formula & symmetry & system & method & result \\
\hline
YFeS3 & Pm-3m & on the lattice of LaFeS3 & PBEsol & calculated band gap 0.00 eV \\
ordered In0.125Ga0.875Se0.5S0.5 & Cm & - & PBE+D3 & volume 24.5 Å³ per atom \\
cesium peroxide (CsO) & Immm & - & r2SCAN & lowest optical phonon at the zone centre (negative if imaginary) 69.71 cm⁻¹ \\
AgCo & P-6m2 & - & r2SCAN & density of states within about 0.2 eV of the Fermi level 0.503 states/eV per atom; mean Fermi velocity 5.513 10⁵ m/s; spin polarisation near the Fermi level -48.44 %; largest spin moment on one atom 2.062 μB \\
ordered Sc0.5In0.5N & P4/mmm & -0.5% uniaxial strain along [100] & PBEsol & volume 11.9 Å³ per atom \\
epsilon-dititanium nitride & - & +3% uniaxial strain along [100] & GFN1-xTB (tight binding) & lowest optical phonon at the zone centre (negative if imaginary) 140.2 cm⁻¹ \\
Ba2HfZrO6 & P4/mmm & - & PBEsol & formation energy -3.40 eV per atom \\
CdZn3S2Se2 & P3m1 & - & HSE06@PBE & calculated band gap 1.59 eV \\
PbHg2MgS4 & P3m1 & - & MACE-MPA-0+D3(BJ) (machine-learned potential) & volume 27.1 Å³ per atom \\
wurtzite AlSb & P63mc & - & PET-OMAD-S (machine-learned potential) & energy relative to the zinc blende structure 3.36 meV/atom \\
ordered ZnSi0.25Ge0.75N2 & P1 & - & r2SCAN+D3(BJ) & volume 11.5 Å³ per atom \\
SrAl2TiO6 & R32 & at 3 GPa & GLLB-SC & hole mass (harmonic mean over directions) 1.425 m_e \\